Computed values

| formula | symmetry | functional | remark | result |
|---|---|---|---|---|
| rhombohedral InBiS₂ | R3m | MN15-L | - | harmonic mean of the directional hole effective masses 0.876 mₑ |
| rhombohedral AuSiAs | R3m | r²SCAN+SOC | - | harmonic mean of the directional hole effective masses 0.259 mₑ |
| monoclinic Al₂SSe₂ | Cm | PBEsol | - | harmonic mean of the directional hole effective masses 0.798 mₑ; Hill shear modulus 20.07 GPa; E_Hill 49.81 GPa; polycrystalline Poisson's ratio ν (Hill average) 0.241; polycrystalline longitudinal sound velocity 4.120 km/s |
| trigonal Sr₃Ti₂HfO₉ | P3̄m1 | PBEsol | doubtful | harmonic mean of the directional hole effective masses 1.180 mₑ |